a parallel bilayer of H-WTe2 on GaS in AbbA CaC stacking, sites lettered from the bottom, anions in capitals, strained to a common lattice; DFT-LDA (remark: not checked against measurements); energy relative to AbbA BcB stacking: -18.9 meV per unit cell; interlayer distance between facing atomic planes: 3.142 Å; electrostatic potential step Δφ across the slab (vacuum above minus below): 64.6 mV; wavenumber of the rigid-layer shear mode: 18.5 cm⁻¹; out-of-plane rigid-layer mode frequency: 27.3 cm⁻¹